At the DFT (r2SCAN) level, the fluorine–silicon complex (FO–SiHf) in hafnium oxide [Pca2_1, orthorhombic] (ground-state structure at each charge state q) (remark: not checked against measurements) shows an algebraically smallest eigenvalue of Pij, the elastic dipole tensor, in the +1 charge state with EF at the valence-band edge (positive if the crystal expands) of -0.6 eV, an intermediate principal component of the defect elastic dipole in charge state +1, Fermi energy at the valence-band maximum, positive for a defect that expands the host of 9.2 eV and an elastic dipole tensor, max. principal value (q = +1, EF at VBM, > 0 for expansion) of 9.6 eV.